acetic acid adsorbed on fluorinated bixbyite Y2O3(111), with 9.3 F per nm², undissociated, 0.52 molecules/nm²
functional: rev-vdW-DF2//r²SCAN+rVV10
remark: not checked against measurements; one of several forms of this termination; at best metastable, as a reacted form is lower in r2SCAN+rVV10
adsorption energy (negative if bound): -1.06 eV

hydroxylated α-Al2O3(0001), with 15.3 bridging OH per nm², C atom (in a molecule with no bond to the surface; bonded to H, 2 C and Pt; one of 4 alike) of intact adsorbed Pt(MeCp)Me3, coverage 0.73 per nm²
functional: r²SCAN on r²SCAN+rVV10 geometries
Bader charge of C (ground state): -0.09 e
Bader charge of C (with the core hole, counting its charge): -1.21 e
adsorbate's gain of Bader electrons with the core hole (which overstates the charge transfer): 0.05
range of the initial-state C 1s shifts over the like atoms (highest less lowest): 0.49 eV

gas-phase ligand exchange Ta((CH3)3CN)(N(CH3)2)3 + SiH2Cl2 → Ta((CH3)3CN)(N(CH3)2)2Cl + SiH2ClN(CH3)2
functional: ωB97X-D3(BJ)
reaction entropy at 298 K and 1 bar: 14.0 J/(mol K)
zero-point contribution to the reaction enthalpy: 4.0 kJ/mol

zinc-blende CdTe [F-43m], Pb on Cd's site
functional: r²SCAN+rVV10
Bader charge of the Pb atom (defect charge +2): 0.69 e
Bader charge of the Pb atom (defect charge +1): 0.70 e
Bader charge of the Pb atom (defect charge 0): 0.71 e

cubic Si [Fd-3m, no. 227], O substituting for Si at the 30° Shockley partial, Burgers vector 1/6⟨112⟩, line along ⟨110⟩, glide plane (111), core structure: glide set, with its core atoms paired along the line, one defect per 15.4 Å of line
functional: r2SCAN
distance from O to its nearest atom (at the core, charge 0): 1.69 Å
Löwdin charge of O (at the core, charge 0): -0.78 e
distance of its best site from the core's centre (charge 0): 2.3 Å
excess Voronoi volume of its best site in the clean core (charge 0): 8.2 %

COOH(ads) on Rh(111) precovered with cyclopentadienyl (Cp) groups at 1.9 per nm², simulation cell of 1.57 nm² in the surface plane
functional: rev-vdW-DF2
remark: this method missed its lab check on clean surfaces
formation energy (against H2O(g), CH4(g) and H2(g)): 1.07 eV

amorphous ternary oxide containing indium and gallium in a mole ratio of 1 to 1, In atom (bonded to 5 O; to 6 O without the defect; 3.83 Å from the defect) at an O vacancy holding one H (charge -1; as H on metal; the missing O was bonded to 1 In and 2 Ga; nearest metals Ga at 1.7 Å, In at 2.0 Å, Ga at 3.0 Å, Ga at 3.5 Å and Ga at 3.5 Å)
functional: r2SCAN
remark: such values missed their lab check, which had only other elements; a learned potential made the glass; it may ionize in a larger cell; metals trap two of the electrons, and in HSE06 such forms are almost never as stable as charge +1; includes a lasting rearrangement of the glass
quadrupole coupling C_Q of ¹¹⁵In: 344 MHz
field-gradient asymmetry η: 0.55

tetragonal CuAl2 [I4/mcm, no. 140], (001) surface, C16 structure, 16.8 Å slab, relaxed in the 1×1 cell, cut between atomic planes 1.20 Å apart, with Cu outermost on one side and Al on the other, on the side cut with Cu outermost, for the Al atom 1.19 Å below the outermost atom
functional: r2SCAN
outward displacement from the bulk site: 0.22 Å
lateral displacement from the bulk site: 0.76 Å
Bader charge: 1.11 e
shortest Al-Cu distance: 2.439 Å

amorphous InGaZnO_x (In/Ga/Zn molar ratio 2/1/1), Zn atom (bonded to 4 O; 3.30 Å from the defect) at an O vacancy with one H 2.9 Å away (charge -1; as H on metal; the missing O was bonded to 2 In, 1 Ga and 1 Zn; the metals nearest to the vacant site are Ga at 1.6 Å, In at 1.9 Å, Zn at 2.3 Å, In at 2.3 Å and Zn at 3.0 Å)
functional: r2SCAN
remark: not checked against measurements; a learned potential made the glass; it may ionize in a larger cell; metals trap two of the electrons, and in HSE06 such forms are almost never as stable as charge +1; without the cell's charged background, about 0.2 eV higher per unit of positive charge; with the core hole its sign may differ
initial-state Zn 1s binding-energy shift (relative to its element's mean in the defect-free film): 0.05 eV
initial-state Zn 1s binding-energy shift (relative to the same atom without the defect): -0.03 eV

SiH3(NMe2) adsorbed on amorphous Ta2O5 with 4.7 OH per nm², coverage 0.79 per nm², intact
functional: r²SCAN+rVV10
remark: not checked against measurements; one small patch, and a learned potential made the glass; the surface is metastable, as it has a lower form
adsorption energy (negative if bound): -1.29 eV

amorphous InGaZnO_x (In/Ga/Zn molar ratio 2/3/1), O atom (bonded to 1 In, 1 Ga and 1 Zn; to 1 In, 2 Ga and 1 Zn without the defect; 3.03 Å from the defect) at an O vacancy (charge +2; the missing O was bonded to 1 In, 2 Ga and 1 Zn; nearest metals In at 2.0 Å, Ga at 2.0 Å, Zn at 2.2 Å, Ga at 2.4 Å and Ga at 3.4 Å)
functional: r2SCAN
remark: such values missed their lab check; a learned potential made the glass; includes a lasting rearrangement of the glass
quadrupole coupling C_Q of ¹⁷O: 3.91 MHz
field-gradient asymmetry η: 0.81

amorphous ternary oxide containing indium and zinc in a mole ratio of 1 to 1, Zn atom (bonded to 4 O at 1.98 to 2.09 Å), defect-free, melt-quenched sample 6
functional: LAK on r²SCAN geometries
remark: such values missed their lab check; a learned potential made the glass
quadrupole coupling C_Q of ⁶⁷Zn: 25.8 MHz

3C-SiC [F-43m, no. 216], copper incorporated on the silicon sublattice (Cu(Si)), 3C polytype, charge +1, spin 1, about C3v symmetry, nucleus: Cu with 4 C at 2.00 to 2.03 Å, part of the defect and with the most spin
functional: HSE06
remark: transition-metal guests' couplings missed their lab check; much of the isotropic part may be the PAW potential's error; the orbital term is left out, and may be large
principal ⁶³Cu hyperfine value (smallest in size): -81.4 MHz
principal ⁶³Cu hyperfine value (middle in size): -81.4 MHz
principal ⁶³Cu hyperfine value (largest in size): -248 MHz
core-polarization part of the isotropic ⁶³Cu hyperfine coupling: -32.8 MHz

Si–O bond-breaking reaction of the SiO2 model cluster Si(OSiH3)3-OSiH3 with HF and H3PO4 in water, microsolvated by 3 additional H2O, c(preassociated etchant) = 1 mol/L, associative path
functional: r²SCAN-D4/SMD//B3LYP-D4
remark: this method missed its lab check
Gibbs energy of the reactant complex relative to the separated reactants (25 °C): 36.6 kJ/mol
Gibbs energy of the first transition state relative to the separated reactants (Si-F forms and H transfer, 25 °C): 64.5 kJ/mol
Gibbs energy of the first intermediate relative to the separated reactants (adduct, 25 °C): 48.5 kJ/mol
Gibbs energy of the second transition state relative to the separated reactants (H transfer, 25 °C): 48.1 kJ/mol
Gibbs energy of the second intermediate relative to the separated reactants (adduct, 25 °C): 51.9 kJ/mol
Gibbs energy of the third transition state relative to the separated reactants (Si-O breaks, 25 °C): 56.6 kJ/mol

bare GaN(10-10) surface, ordered monolayer of the phosphonic acid C4H11O3P (R-PO(OH)2 → RPO3H* + H*, R = butyl, H* on a surface anion), molecular coverage 2.43 nm⁻², 2 per periodic cell
functional: rev-vdW-DF2
remark: not checked against measurements; protons moved, so the layer isn't quite the equation's product
reaction energy per molecule (from the uncoated surface and the gas, negative if favourable): -5.35 eV
reaction energy per area (from the uncoated surface and the gas, negative if favourable): -13.0 eV/nm²

outward diffusion of O at the Ru(10-10) surface, the most weakly bound atom of an adsorbed layer of 14.4 O atoms/nm² (10 per cell), with the others left on the surface, from its most stable site 2.15 to 4.3 Å deep to that up to 2.15 Å deep
functional: RPBE + harmonic transition-state theory on rescaled rev-vdW-DF2 geometries and vibrations
remark: not checked against measurements
log10 of the rate constant in s⁻¹ (200 °C): -0.3
log10 of the rate constant in s⁻¹ (300 °C): 2.1
log10 of the rate constant in s⁻¹ (400 °C): 3.7

Cu [Fm-3m], free-standing 1.07 nm thick (100) film, 6 atomic layers, with 7.8 Cl atoms/nm² adsorbed in an ordered layer on the top face, 300 K, current along [001]
functional: PBEsol on rescaled r²SCAN geometries
remark: not checked against measurements
ballistic conductance per width: 8.96 G₀/nm
ballistic conductance per cross-sectional area: 0.650 ×10¹⁵ S/m²
ratio to the bulk's ballistic conductance per area: 0.581
ratio to the bulk's conductivity (at the same constant relaxation time): 0.465
ratio to the clean film's ballistic conductance (along the same crystal direction): 0.632

elementary step NH3* + F* → NH2* + HF* on Pt(111)
functional: harmonic transition-state theory on r²SCAN+rVV10//rev-vdW-DF2
remark: the same calculation in rev-vdW-DF2 missed its lab check on barriers; a lower minimum lies just before the saddle
log10 of the forward rate constant in s⁻¹ (200 °C, per site at unit coverages): 6.4
log10 of the forward rate constant in s⁻¹ (300 °C, per site at unit coverages): 7.4
log10 of the forward rate constant in s⁻¹ (400 °C, per site at unit coverages): 8.2

bare AlN(10-10) surface, ordered monolayer of the sulfonic acid C8H18O3S (R-SO3H → RSO3* + H*, R = octyl, H* on a surface anion)
functional: r²SCAN+rVV10 on rev-vdW-DF2 geometries
remark: this kind of calculation missed its lab check
packing density with the lowest energy per molecule (out of 2.59, 3.24 and 4.32): 3.24 molecules/nm²

monoclinic ordered Ga0.125Al0.875N [Cm, no. 8], palladium incorporated on the gallium sublattice (Pd(Ga)), ordered alloy, chemical potentials referenced to the elemental phases
functional: rev-vdW-DF2 with HSE06 band edges
remark: not checked against measurements
formation energy with Fermi level in mid gap: 5.39 eV
most stable charge with Fermi level in mid gap: 0.00 e

aqueous conversion of [TaO(C2H4NO2)(OH)4]²⁻ (distorted octahedral, singlet, ligand bound by 1 amine N) to [TaO2(C2H4NO2)(OH)2]²⁻ (octahedral, singlet, ligand bound by 1 amine N and 1 carboxyl O), balanced by liquid water; ligand, in any protonation state: glycinate
functional: ωB97M-V/SMD//B3LYP-D4 with no outer waters
remark: not checked against measurements
standard Gibbs energy change at 25 °C: 4.9 kJ/mol

bare CoSi2(111), ending in a Si-Co-Si trilayer, ordered monolayer of the carboxylic acid C7H6O2 (R-COOH → RCOO* + ½ H2, R = phenyl), molecular coverage 4.1 nm⁻², 2 per periodic cell
functional: rev-vdW-DF2
remark: this kind of calculation missed its lab check
monolayer thickness (from the uncoated surface's top atom to the molecules', not counting H): 6.4 Å

a-HfO2/a-InGa3Zn2O8 stack, In atom (bonded to 4 O at 2.05 to 2.07 Å; 3.0 Å from the defect's centre; 5.4 Å into the amorphous InGa3Zn2O8 from the other interface) at an O vacancy with added 2 H (charge +4; 6.2 Å into the amorphous InGa3Zn2O8 from the interface) in a stack
functional: HSE06 ΔSCF
remark: atoms' shifts narrowly missed their lab check; one small model of the interface; includes a wider rearrangement of the stack; atoms move off their sites; the passivant doesn't stay bonded at the defect
core-level In 3d binding-energy shift (relative to the same atom without the defect): 0.83 eV

interstitial Mg in amorphous MoN, relaxed from the largest voids, site-averaged
functional: r2SCAN
remark: a learned potential made the glass
Bader charge of Mg (at rest): 1.70 e
Bader volume of Mg (at rest): 4.9 Å³
magnetic moment of Mg (at rest): 0 μB
distance from Mg to its nearest atom (at rest): 2.03 Å